Calculated properties

formula & symmetry & system & method & remark & result \\
\hline
cubic Ti4Al3Ru & Im-3m, #229 & - & r2SCAN & - & D(E) averaged from about 0.2 eV below to about 0.2 eV above EF 0.607 states/eV per atom; spin polarization around the Fermi energy 33.38 %; largest atomic spin magnetic moment 0.549 μ_B \\
tetragonal ordered Rb0.5K0.5H & P4/mmm, #123 & - & PBE+SOC & - & formation energy -0.30 eV atom⁻¹ \\
CsCl-type RuAl & - & +2.4% [001] uniaxial strain, lateral dimensions fixed & PBE & - & min. optical phonon freq. at Γ (imag. as negative) 292.9 1/cm \\
AlTaO4 & P-4m2 & - & r2SCAN & doubtful: it includes the strain energy of another functional's geometry & formation energy -3.01 eV atom⁻¹ \\